At the HSE06 on r2SCAN geometries level, an O atom (bonded to 1 In, 1 Ga and 2 Zn; 3.23 Å from the defect) at interstitial H (charge -1; as a hydroxyl; nearest metals Zn at 2.3 Å, In at 2.4 Å, Zn at 2.4 Å, Zn at 2.5 Å and Zn at 2.8 Å) in amorphous InGaZnO4 (remark: such values missed their lab check; a learned potential made the glass; it may ionize in a larger cell; metals trap two of the electrons, and in HSE06 such forms are almost never as stable as charge +1; includes a lasting rearrangement of the glass) shows a C_Q (e²qQ/h) of ¹⁷O of 2.83 MHz.
According to r²SCAN, an O atom (bonded to 4 Zn; 3.12 Å from the defect) at interstitial H (charge -1; as H on metal; nearest metals Zn at 1.7 Å, Zn at 1.8 Å, Zn at 2.4 Å, Zn at 2.6 Å and Zn at 2.6 Å) in a-In–Ga–Zn–O with cation ratio In:Ga:Zn = 1:1:4 (remark: such values missed their lab check; a learned potential made the glass; usually not the lowest form at this charge) has a C_Q (e²qQ/h) of ¹⁷O of -1.94 MHz and an EFG tensor asymmetry of 0.71.
According to LAK on r2SCAN geometries, an O atom (bonded to 4 Zn; 3.44 Å from the defect) at interstitial H (charge -1; as H on metal; nearest metals Zn at 1.6 Å, Zn at 1.9 Å, Zn at 2.6 Å, Ga at 2.8 Å and Zn at 3.2 Å) in a-In–Ga–Zn–O with cation ratio In:Ga:Zn = 1:1:2 (remark: such values missed their lab check; a learned potential made the glass; usually not the lowest form at this charge) has a C_Q (e²qQ/h) of ¹⁷O of -2.16 MHz.
At the r²SCAN level, an O atom (bonded to 3 In and 1 Zn at 2.00 to 2.23 Å) in amorphous In-Zn-O with In:Zn = 1:1 (defect-free quenched configuration #1) (remark: such values missed their lab check; a learned potential made the glass) shows a C_Q (e²qQ/h) of ¹⁷O of -1.87 MHz and an EFG tensor asymmetry of 0.63.